Calculated properties

| Crystal | Symmetry | Method | Remark | Result |
|---|---|---|---|---|
| NaGaP | C2/m, No. 12 | DFT-HSE06 | - | theoretical minimum direct band gap 1.42 eV |
| RbTaS₅ | P2₁/c, No. 14 | r2SCANh | - | theoretical minimum direct band gap 2.52 eV; theoretical band gap with SOC 2.42 eV; ρ 4.02 g cm⁻³; decomposition energy (negative if stable) -9 meV/atom |
| Cu₂BeSnSe₄ | I-4, No. 82 | DFT-HSE06 | - | theoretical minimum direct band gap 1.30 eV; theoretical band gap with SOC 1.23 eV; ρ 5.45 g cm⁻³; decomposition energy (negative if stable) -3 meV/atom |
| Na₂HgF₆ | Pnnm, No. 58 | DFT-HSE06 | - | theoretical minimum direct band gap 3.28 eV |
| CuAlGeTe₄ | I-4, No. 82 | DFT-HSE06 | - | theoretical minimum direct band gap 1.32 eV |
| cristobalite-type BAsO4 | I-4 | r2SCAN+rVV10 | - | theoretical minimum direct band gap 5.80 eV |
| In₃GaN₄ | Cm, No. 8 | DFT-HSE06 | - | theoretical minimum direct band gap 1.06 eV; theoretical band gap with SOC 1.06 eV; ρ 6.79 g cm⁻³; decomposition energy (negative if stable) 102 meV/atom |
| tetragonal yttrium pyrogermanate | - | HSEsol | - | theoretical minimum direct band gap 5.91 eV; ρ 5.14 g cm⁻³; decomposition energy (negative if stable) 24 meV/atom |
| Sr3Ga2As4 | C2/c | DFT-HSE06 | - | theoretical minimum direct band gap 1.47 eV |
| Ba₂Sr₂CaTi₅O₁₅ | Amm2, No. 38 | DFT-HSE06 | - | theoretical minimum direct band gap 4.05 eV; theoretical band gap with SOC 3.67 eV; ρ 5.28 g cm⁻³; decomposition energy (negative if stable) 13 meV/atom |
| AgCdGaTe₃ | Cm, No. 8 | DFT-HSE06 | - | theoretical minimum direct band gap 0.75 eV |
| Er2Si2O7 | C2/m | DFT-HSE06 | 4f levels left out | theoretical minimum direct band gap 6.59 eV; theoretical band gap with SOC 6.59 eV |